Computed values

formula, symmetry, system, functional, remark, result
zinc-blende ZnSe, F-43m, "Au on Zn's site, charge -1, atom: Zn with 4 Se at 2.41 to 2.47 Å, 4.0 Å from the defect", PBEsol ΔSCF on r²SCAN geometries, "such values missed their lab check, which had only other elements", change in zinc 2p binding energy from its perfect-crystal value -0.40 eV
amorphous InGaZnO_x (In/Ga/Zn molar ratio 3/2/1), -, "Zn atom (neighbours O at 1.93, 1.98, 1.99 and 2.02 Å; nearest metal In at 2.93 Å), pristine structure from quench run 7", HSE06 ΔSCF on r²SCAN geometries, not checked against measurements; a learned potential made the glass, Zn 2p binding energy relative to the average for zinc in the defect-free film 0.22 eV
amorphous In-Zn oxide (In:Zn = 1:5), -, "Zn atom (neighbours O at 1.97, 1.98 and 2.01 Å; H at 1.58 Å; nearest metal Zn at 2.72 Å; 1.58 Å from the defect) at interstitial H (charge -1; as H on metal; nearest metals Zn at 1.6 Å, Zn at 1.8 Å, Zn at 2.2 Å, Zn at 3.3 Å and Zn at 3.3 Å)", LAK ΔSCF on r²SCAN geometries, "not checked against measurements; a learned potential made the glass; usually not the lowest form at this charge; includes a lasting rearrangement of the glass; without the cell's charged background, about 0.2 eV higher per unit of positive charge", Zn 2p binding energy relative to the average for zinc in the defect-free film 0.05 eV
amorphous In-Zn mixed oxide with a molar In-to-Zn ratio of 1:3, -, "Zn atom (with a share of the trapped electrons; neighbours O at 1.90, 2.01 and 2.10 Å; nearest metal Zn at 2.49 Å; 4.36 Å from the defect) at interstitial H (charge -1; as a hydroxyl; nearest metals Zn at 2.2 Å, Zn at 2.4 Å, Zn at 2.5 Å, Zn at 2.5 Å and Zn at 2.6 Å)", LAK ΔSCF on r²SCAN geometries, "not checked against measurements; a learned potential made the glass; it may ionize in a larger cell; metals trap two of the electrons, and in HSE06 such forms are almost never as stable as charge +1; without the cell's charged background, about 0.2 eV higher per unit of positive charge", Zn 2p binding energy relative to the average for zinc in the defect-free film -0.22 eV
amorphous InGaZnO_x (In/Ga/Zn molar ratio 1/1/2), -, "Zn atom (neighbours O at 1.89, 1.95 and 1.95 Å; H at 1.61 Å; nearest metal In at 2.88 Å; 1.61 Å from the defect) at an O vacancy holding one H (charge -1; as H on metal; the missing O was bonded to 1 In, 1 Ga and 2 Zn; nearest metals In at 1.6 Å, Ga at 1.6 Å, Zn at 2.5 Å, Ga at 2.9 Å and Zn at 2.9 Å)", HSE06 ΔSCF on r²SCAN geometries, "not checked against measurements; a learned potential made the glass; metals trap two of the electrons, and in HSE06 such forms are almost never as stable as charge +1; without the cell's charged background, about 0.2 eV higher per unit of positive charge", Zn 2p binding energy relative to the average for zinc in the defect-free film -0.56 eV
amorphous InGaZnO_x (In/Ga/Zn molar ratio 2/1/3), -, "Zn atom (neighbours O at 1.94, 2.01 and 2.03 Å; H at 1.55 Å; nearest metal In at 2.91 Å; 1.55 Å from the defect) at interstitial H (charge -1; as H on metal; nearest metals Zn at 1.5 Å, Zn at 1.8 Å, Zn at 1.9 Å, Zn at 2.9 Å and Zn at 3.4 Å)", LAK ΔSCF on r²SCAN geometries, "not checked against measurements; a learned potential made the glass; usually not the lowest form at this charge; includes a lasting rearrangement of the glass; without the cell's charged background, about 0.2 eV higher per unit of positive charge", Zn 2p binding energy relative to the average for zinc in the defect-free film -0.04 eV
amorphous InGaZnO_x (In/Ga/Zn molar ratio 1/1/4), -, "Zn atom (with a share of the trapped electrons; neighbours O at 2.01, 2.02 and 2.03 Å; nearest metal Zn at 2.59 Å; 4.01 Å from the defect) at interstitial H (charge -1; as a hydroxyl; nearest metals Zn at 2.3 Å, Zn at 2.5 Å, Zn at 2.5 Å, Zn at 2.6 Å and Ga at 2.9 Å)", LAK ΔSCF on r²SCAN geometries, "not checked against measurements; a learned potential made the glass; it may ionize in a larger cell; metals trap two of the electrons, and in HSE06 such forms are almost never as stable as charge +1; includes a lasting rearrangement of the glass; without the cell's charged background, about 0.2 eV higher per unit of positive charge", Zn 2p binding energy relative to the average for zinc in the defect-free film -0.15 eV
amorphous In-Ga-Zn oxide (In:Ga:Zn = 1:3:6), -, metal with a share of the trapped electrons at an O vacancy holding one H (charge -1; with two electrons trapped on metals), HSE06 ΔSCF on r²SCAN geometries, "not checked against measurements; a learned potential made the glass; without the cell's charged background, about 0.2 eV higher per unit of positive charge; most sites may ionize in a larger cell; some sites include a lasting rearrangement of the glass; most sites are probably less stable than at charge +1", "mean Zn 2p core-level binding-energy shift over 21 Zn sites (relative to the Zn mean in the defect-free film) -0.20 eV; min. ΔBE(Zn 2p) (21 Zn sites, vs. mean Zn BE of the defect-free film) -0.89 eV; Zn 2p chemical shift with respect to the average Zn 2p binding energy in the defect-free film, highest of 21 sites where that atom is zinc 0.33 eV"
amorphous Ga-Zn mixed oxide with a molar Ga-to-Zn ratio of 1:5, -, "Zn atom (with a share of the trapped electrons; neighbours O at 1.97, 2.00 and 2.00 Å; nearest metal Zn at 2.35 Å; 4.81 Å from the defect) at interstitial H (charge -1; as a hydroxyl; nearest metals Zn at 2.4 Å, Zn at 2.5 Å, Zn at 2.6 Å, Zn at 2.6 Å and Zn at 2.8 Å)", LAK ΔSCF on r²SCAN geometries, "not checked against measurements; a learned potential made the glass; it may ionize in a larger cell; metals trap two of the electrons, and in HSE06 such forms are almost never as stable as charge +1; includes a lasting rearrangement of the glass; without the cell's charged background, about 0.2 eV higher per unit of positive charge", Zn 2p binding energy relative to the average for zinc in the defect-free film -0.38 eV
amorphous InGaZnO_x (In/Ga/Zn molar ratio 5/1/3), -, "Zn atom (neighbours O at 1.95, 1.99, 2.01 and 2.01 Å; nearest metal In at 3.07 Å; 2.89 Å from the defect) at an O vacancy (charge +2; the missing O was bonded to 2 In and 1 Ga; nearest metals In at 1.4 Å, In at 2.5 Å, Zn at 2.9 Å, Ga at 3.0 Å and Zn at 3.3 Å)", HSE06 ΔSCF on r²SCAN geometries, "not checked against measurements; a learned potential made the glass; includes a lasting rearrangement of the glass; without the cell's charged background, about 0.2 eV higher per unit of positive charge", Zn 2p binding energy relative to the average for zinc in the defect-free film -0.22 eV
amorphous Ga-Zn mixed oxide with a molar Ga-to-Zn ratio of 1:1, -, "Zn atom (neighbours O at 1.94, 1.95 and 2.13 Å; H at 1.64 Å; nearest metal Ga at 2.99 Å; 1.64 Å from the defect) at interstitial H (charge -1; as H on metal; nearest metals Zn at 1.6 Å, Zn at 1.6 Å, Ga at 2.7 Å, Ga at 3.0 Å and Ga at 3.4 Å)", r²SCAN ΔSCF, "not checked against measurements; a learned potential made the glass; usually not the lowest form at this charge; includes a lasting rearrangement of the glass; without the cell's charged background, about 0.2 eV higher per unit of positive charge", Zn 2p binding energy relative to the average for zinc in the defect-free film 0.24 eV
amorphous InGaZnO_x (In/Ga/Zn molar ratio 5/1/6), -, "Zn atom (neighbours O at 1.90, 1.96, 1.98 and 1.98 Å; nearest metal In at 3.06 Å; 2.43 Å from the defect) at interstitial H (charge +1; as a hydroxyl; nearest metals Zn at 2.4 Å, Zn at 2.4 Å, In at 2.6 Å, Ga at 2.7 Å and In at 2.9 Å)", HSE06 ΔSCF on r²SCAN geometries, "not checked against measurements; a learned potential made the glass; without the cell's charged background, about 0.2 eV higher per unit of positive charge", Zn 2p binding energy relative to the average for zinc in the defect-free film 0.34 eV
amorphous Ga-Zn mixed oxide with a molar Ga-to-Zn ratio of 2:1, -, "Zn atom (with a share of the trapped electrons; neighbours O at 1.98, 2.02 and 2.09 Å; nearest metal Ga at 2.37 Å; 3.27 Å from the defect) at interstitial H (charge -1; as a hydroxyl; nearest metals Ga at 2.4 Å, Ga at 2.4 Å, Ga at 2.6 Å, Ga at 2.9 Å and Ga at 3.0 Å)", LAK ΔSCF on r²SCAN geometries, "not checked against measurements; a learned potential made the glass; metals trap two of the electrons; includes a lasting rearrangement of the glass; without the cell's charged background, about 0.2 eV higher per unit of positive charge", Zn 2p binding energy relative to the average for zinc in the defect-free film -0.27 eV
amorphous InGaZnO_x (In/Ga/Zn molar ratio 10/1/1), -, "Zn atom (neighbours O at 1.89, 1.98, 1.99 and 1.99 Å; nearest metal In at 3.03 Å), pristine structure from quench run 7", LAK ΔSCF on r²SCAN geometries, not checked against measurements; a learned potential made the glass, Zn 2p binding energy relative to the average for zinc in the defect-free film 0.33 eV
a-InGaZnO₄ (cooling rate 270 K/ps), -, "Zn atom (with a share of the trapped electrons; neighbours O at 1.91 and 1.93 Å; nearest metal In at 2.61 Å; 1.48 Å from the defect) at an O vacancy with one H 3.6 Å away (charge -1; as H on metal; the missing O was bonded to 2 In and 1 Ga; the metals nearest to the vacant site are Zn at 1.5 Å, In at 1.9 Å, Zn at 2.1 Å, Zn at 2.6 Å and Ga at 3.0 Å)", r²SCAN ΔSCF, "not checked against measurements; a learned potential made the glass; metals trap two of the electrons, and in HSE06 such forms are almost never as stable as charge +1; includes a lasting rearrangement of the glass; without the cell's charged background, about 0.2 eV higher per unit of positive charge", Zn 2p binding energy relative to the average for zinc in the defect-free film 0.42 eV
amorphous Ga-Zn mixed oxide with a molar Ga-to-Zn ratio of 1:2, -, "Zn atom (with a share of the trapped electrons; neighbours O at 2.01 and 2.05 Å; nearest metal Zn at 2.43 Å; 2.66 Å from the defect) at interstitial H (charge -1; as a hydroxyl; nearest metals Ga at 2.5 Å, Zn at 2.6 Å, Ga at 2.7 Å, Zn at 2.7 Å and Zn at 2.7 Å)", LAK ΔSCF on r²SCAN geometries, "not checked against measurements; a learned potential made the glass; metals trap two of the electrons, and in HSE06 such forms are almost never as stable as charge +1; without the cell's charged background, about 0.2 eV higher per unit of positive charge", Zn 2p binding energy relative to the average for zinc in the defect-free film -0.22 eV